DFT results

Task: estimate the PET-OMat-S (machine-learned potential) result for cubic ordered Zr0.75Ti0.25N (Pm-3m, No. 221).
Answer: volume 11.6 Å³/atom

Q: What does DFT (LDA) give for CSi7 (Amm2) (+1.2% biaxial strain in the (100) plane)?
A: The density of states within about 0.2 eV of the Fermi level is 0.085 states/eV per atom, the energy relative to the unstrained cell is 3.733 meV/atom and the mean in-plane stress, positive in tension is 2.895 GPa.